formula  symmetry  system  method  remark  result
F11 Hf2 Nd1  Ibam  -  r2SCAN  -  volume 15.1 Å³ per atom
Ti2AlC MAX phase  P63/mmc  (0001) surface  r2SCAN  on the Al side of (0001), nearest to Al  barrier to splitting adsorbed H2O in r2SCAN 0.49 eV; transition-state energy for splitting H2O in r2SCAN -0.071 eV
In1 La2 Te1  Cmcm  neutral missing indium atom (V_In), under indium-rich conditions  r2SCAN  -  defect formation energy 2.36 eV
stannite Cu2HgGeS4  I-42m  -  r2SCAN+rVV10  -  shear modulus 28 GPa; Young's modulus 76 GPa